rev-vdW-DF2 gives WMo3SeSTe6 (Pm) a mixing energy relative to WMo<sub>3</sub>Se<sub>2</sub>Te<sub>6</sub> and WMo<sub>3</sub>S<sub>2</sub>Te<sub>6</sub> in the Pm structure of -0.511 meV/atom.